Simulation summary

DD-PBE0 gives F interstitial in an amorphous In-Ga mixed oxide (In:Ga = 1:1 by moles of metal) (fluoride site at q = -1, bond lengths F–Ga 1.99 Å and F–In 2.11 Å, EF at the CBM, referenced to ½F2) (remark: a learned potential made the glass; not checked against measurements; one site in one model) an E^f (q = -1) of -3.40 eV.

RPBE//rev-vdW-DF2 gives CCH2CHC adsorbed on Rh(211) (remark: the same calculation in rev-vdW-DF2 missed its lab check) a ΔE_form (ref. CH4(g) and H2(g)) of 5.05 eV.

DFT-HSE06 gives an interstitial O2 molecule in amorphous In-Ga oxide (In:Ga = 1:2) (at a site beside a void where it rests at charge 0 as a triplet O2 molecule, with O bonded to no metal, and O bonded to no metal, Fermi level at the conduction band minimum, against O2 gas) (remark: a learned potential made the glass; not checked against measurements, and a related check on crystals missed; without dispersion; one site in one model) an E^f (q = 0) of 1.46 eV and an E^f (q = -1) of 0.32 eV.

DFT-HSE06 gives a single O2 molecule in an interstitial position in amorphous Ga2O3 (at a void-edge site hosting molecular O2 (S = 1) at q = 0, neither O coordinated to a metal, EF = EC, O2 gas reference) (remark: a learned potential made the glass; not checked against measurements, and a related check on crystals missed; without dispersion; one site in one model) an E^f (q = 0) of 1.78 eV, an E^f (q = -1) of 0.74 eV and an E^f (q = -2) of -0.84 eV.